DFT results

r2SCAN run on YAl3N4 (Cm), Be on Y's site, an ordered alloy finished: beryllium Bader net charge at a total defect charge of +1 = 1.71 e, beryllium Bader net charge at a total defect charge of 0 = 1.73 e, beryllium Bader net charge at a total defect charge of -1 = 1.73 e